{"compound": "Pb2Te3", "space_group": "C2/c", "method": "r²SCAN+rVV10", "K0 [GPa]": 31}
{"compound": "Lu2V2O7", "space_group": "I-4m2", "method": "PBEsol", "cell volume per atom [Å³ per atom]": 11.1}
{"compound": "Sr2Ca(BO3)2", "space_group": "C2/c", "system": "wavelength: 213, thickness: 1000, diameter: 30, bias: 2, gap: HSE06, bands: semilocal", "method": "AMSET (on r²SCAN's bands)", "electron mobility (μe) in the PD [cm²/(V s)]": 29.4, "μp in the photodiode [cm²/(V s)]": 2.5}
{"compound": "wurtzite lanthanum nitride", "method": "Boltzmann equation in r²SCAN+rVV10", "relative coherence contribution to the lattice thermal conductivity at 300 K (BTE, r2SCAN) [%]": 0.35, "highest-to-lowest directional ratio of lattice thermal conductivity κl at 300 K obtained by solving the BTE with r2SCAN force constants": 1.46, "lowest directional κL at 300 K (r2SCAN, phonon BTE) [W m⁻¹ K⁻¹]": 22.82, "r2SCAN BTE mode-averaged phonon linewidth normalized by frequency at 300 K [%]": 1.56, "directionally averaged lattice thermal conductivity κL at 300 K from the r2SCAN phonon BTE [W m⁻¹ K⁻¹]": 26.29}
{"compound": "CeHf3O8", "space_group": "P1", "method": "r²SCAN, quasi-harmonic to first order", "thermal expansion coefficient along the c axis at 300 K calculated with r2SCAN [ppm/°C]": 8.9}
{"compound": "MgBe2Te3", "space_group": "Cc", "method": "Boltzmann equation in r²SCAN", "relative coherence contribution to the lattice thermal conductivity at 300 K (r2SCAN) [%]": 0.77, "highest-to-lowest directional ratio of lattice thermal conductivity κl at 300 K obtained by solving the BTE with r2SCAN force constants": 1.08, "lowest directional κL at 300 K (r2SCAN, phonon BTE) [W m⁻¹ K⁻¹]": 14.65, "mean relative phonon linewidth at 300 K (r2SCAN) [%]": 0.6, "directionally averaged lattice thermal conductivity κL at 300 K from the r2SCAN phonon BTE [W m⁻¹ K⁻¹]": 15.30}
{"compound": "magnesium cyanamide (MgCN2)", "space_group": "R-3m", "method": "Boltzmann equation in r²SCAN+rVV10", "relative coherence contribution to the lattice thermal conductivity at 300 K (BTE, r2SCAN) [%]": 1.23, "highest-to-lowest directional ratio of lattice thermal conductivity κl at 300 K obtained by solving the BTE with r2SCAN force constants": 1.09, "lowest directional κL at 300 K (r2SCAN, phonon BTE) [W m⁻¹ K⁻¹]": 25.35, "r2SCAN BTE mode-averaged phonon linewidth normalized by frequency at 300 K [%]": 1.12, "isotropically averaged lattice contribution to the thermal conductivity at 300 K (vdW-corrected r2SCAN) [W m⁻¹ K⁻¹]": 26.1}
{"compound": "Fe7Ga", "space_group": "I4/mmm", "method": "r²SCAN+DMFT at 600 K with a fixed double counting, paramagnetic, with an assumed rate for phonons", "dc resistivity ρ at T = 600 K (DMFT) [μΩ·cm]": 120, "DMFT Seebeck coefficient at 600 K [μV/K]": -4.1}